First-principles data

At the DFT (PBEsol) level, Mg3Zn3GeO8 [C2/m] shows a direction-averaged optical dielectric constant of 3.942 and an isotropically averaged refractive index n(λ → ∞) of 1.986.
According to r²SCAN+D3(BJ), ordered Cs0.25K0.75Cl [Cmmm] has a static k value of 5.1.
At the r2SCAN meta-GGA level, MgP2O6 (magnesium metaphosphate) [C2/m] shows a calculated density of 2.945 g/cc, a mean nearest-neighbour distance of 1.576 Å, a cell parameter a of 9.952 Å, a cell length b of 3.552 Å, a lattice parameter c of 5.906 Å and an angle between the a and c axes of the conventional cell of 100.0 degrees. Measurements on MgP2O6 (amorphous) find a density of 2.43 g/cm³ (melt-quenched glass).
According to rVV10, Lu2PbI2 (lutetium lead iodide) [R-3m] (ε_biax = -2.25% in the (0001) plane, all other strains zero) has a density of states within about 0.2 eV of the Fermi energy of 0.227 states/eV per atom, a total energy per atom referenced to zero strain of 8.541 meV/atom and an average in-plane stress (tensile positive) of -1.723 GPa.
At the DFT (PBEsol) level, W2Mo4CoRu3 intermetallic [Amm2] shows a ΔEf of 0.16 eV per atom.
According to PBEsol+U, DyRh2PtB (dysprosium rhodium platinum boride) [P4/mmm] has a mean atomic volume of 14.6 Å3/atom.
According to QSGW, rock-salt magnesium oxide ([110] axis strained uniaxially by +1.6%) has a calculated smallest direct gap of 8.793 eV. Measurements on unstrained MgO (rock salt, Fm-3m) find a band gap of 7.7 eV.
According to DFT (PBEsol), NiPt5Co2 intermetallic [I4/mmm] has an incompressibility of 260 GPa.
According to r²SCAN+rVV10, CaAu3B (calcium gold boride) [P4mm] has a mean atomic volume of 17.5 Å3/atom.
At the MACE-MPA-0 (machine-learned potential) level, TaMn4Ru intermetallic [F-43m] (-2% (111) biaxial strain) shows a lowest optical phonon frequency at Γ (imaginary shown as negative) of -30.29 cm-1.
According to rev-vdW-DF2, RbIBr2 (rubidium dibromoiodide) [P6_3/mmc] has a direction-averaged hole mass mh (harmonic mean) of 1.974 m₀, an elastic stiffness constant C11 of 8.18 GPa, an elastic stiffness constant C12 of 6.98 GPa, an elastic stiffness constant C13 of 8.84 GPa and an elastic stiffness constant C33 of 17.64 GPa.
According to SOGGA, In2Ga3P4Sb [R3m] (ε_biax = +1.6% in the (0001) plane, all other strains zero) (remark: without LO-TO splitting) has a highest phonon wavenumber at q = 0 (without LO–TO splitting) of 353 cm-1.
According to HSE06 hybrid DFT, ScZn2Al intermetallic [P4/mmm] (remark: doubtful: it includes the strain energy of another functional's geometry) has a ΔEf of -0.34 eV per atom.
At the BEEF-vdW level, stannite-type silver zinc tin sulfide shows a calculated Eg of 0.35 eV.
According to DFT (PBEsol), TiIr2In intermetallic [Fm-3m] has a mean atomic volume of 15.6 Å3/atom.
At the r2SCAN meta-GGA level, In3AlP3As [Amm2] (+1.2% (010) biaxial strain) (remark: doubtful) shows a static k value of 12.4.